First-principles data

We ran PBEsol on the bcc Mo(110) / 7.1 Si atoms per nm² / bcc Mo(110) junction (listed from the bottom up, close-packed rows parallel) (remark: the same calculation in r2SCAN missed its lab check; an idealized interface; the parted faces rebuild; a lower structure may exist) and found that its smallest work of separation among the possible fracture planes is 5.05 J/m^2.

We ran RPBE on the (22$\bar{4}$5) twin boundary in TaN of WC structure type (remark: not checked against measurements; a lower structure may exist; the cut leaves faces that lie above the crystal's plain ones) and found that its work of separation into two free surfaces is 3.05 J/m^2.

We ran r2SCAN on the C11b-MoSi$_{2}$(110)/O (2.8 nm⁻²)/C11b-MoSi$_{2}$(110) stack (listed from the bottom up, close-packed rows parallel) (remark: this method missed its lab check; an idealized interface) and found that its smallest work of separation among the possible fracture planes is 2.78 J/m^2.

We ran PBEsol on the Σ19 (32-50) twin boundary in WC-type WC (remark: not checked against measurements) and found that its work of separation into two free surfaces is 4.82 J/m^2.

When the CsCl-type IrAl Σ3 (441)/(225)[1$\bar{1}$0] asymmetric tilt grain boundary is calculated with PBEsol (remark: not checked against measurements), the work of separation into two free surfaces is 3.55 J/m^2.

We ran PBEsol on the coincidence interface of NiAl(110) with N-terminated wurtzite AlN(000-1) (matched at 8:11 surface cells, rotated by 12.4°, AlN strained by 3.7% and -2.7%) (remark: the same calculation in r2SCAN missed its lab check; an idealized interface; the partner is strained, as a thick film wouldn't be; a lower structure may exist) and found that its work of separation with each face keeping its interfacial atoms is 4.19 J/m^2.

We ran RPBE on the Σ3 (111) twin boundary in B20 CoSi (remark: not checked against measurements) and found that its work of separation into two free surfaces is 2.71 J/m^2.

We ran r2SCAN on the (40$\bar{4}$3) twin boundary in MoP of WC structure type (remark: not checked against measurements) and found that its work of separation into two free surfaces is 2.60 J/m^2.

When the C11b-WSi$_{2}$(110)/O (7.1 nm⁻²)/C11b-WSi$_{2}$(110) stack (listed from the bottom up, close-packed rows parallel) is calculated with PBEsol (remark: the same calculation in r2SCAN missed its lab check; an idealized interface; a lower structure may exist), the smallest work of separation among the possible fracture planes is 2.39 J/m^2.

When the Σ77 (645)[11-2] symmetric tilt grain boundary in fcc Al is calculated with RPBE (remark: not checked against measurements), the work of separation into two free surfaces is 1.20 J/m^2.

When the face-centred cubic Ir(111) / C / face-centred cubic Ir(111) stack with C at 12.1 × 10¹⁴ cm⁻² (listed from the bottom up, close-packed rows parallel, the two leads aligned) is calculated with RPBE (remark: the same calculation in r2SCAN missed its lab check; an idealized interface; a lower structure may exist), the smallest work of separation among the possible fracture planes is 2.27 J/m^2.

We ran r2SCAN on the (21$\bar{3}$3) twin boundary in A3 Re (remark: not checked against measurements) and found that its work of separation into two free surfaces is 5.93 J/m^2.